As_In defect near the interface between HfO2 and In-terminated InAs(001) (in the InAs slab, 0.9 Å away from its lower cation-terminated (001) boundary with HfO2 (interface no. 2), bonded neighbours 2 As and 2 O) was studied in TASK (remark: one site in one model; a metastable level in HSE06; the same calculation in HSE06 missed its lab check), where its thermodynamic charge transition level ε(+1/0) referenced to the InAs valence band maximum equals 0.34 eV.